KAg2VO4 [#121], neutral missing vanadium atom (Va_V), 32-atom cell by DD-RSH-CAM → calculated energy gap between occupied and unoccupied states 0.711 eV, total magnetic moment per cell 5 Bohr magnetons, maximum spin magnetic moment on a single atom 0.992 Bohr magnetons
ordered Ge0.5Si2.5C(11-20) surface [#156], 6.7 Å film by WC → E_vac − E_CBM 4.50 eV
Cd5ZnS3Se3 [#6], neutral missing Cd atom (v_Cd) (site 1 of 5), 24-atom cell, from the pure elements by r2SCAN+D3(BJ)-ATM → energy of formation 4.11 eV
AgCrO3F [#12], sheet, 2 layers by LDA → average electron effective mass 3.43 m_0